DFT results

compound	method	d_min(Sn-C) to the leaving ligand in the reactant [Å]	d_max(Sn-C) to the leaving ligand in the reactant [Å]	total Wiberg-Mayer bond order to the leaving ligand	total Bader charge of the departing ligand in the reactant complex [e]	D_e (frozen fragment geometries) [kJ mol⁻¹]
gas-phase reaction SnCp2 → SnCp + Cp	PBE0-D3(BJ)	2.527	2.865	0.97	-0.51	311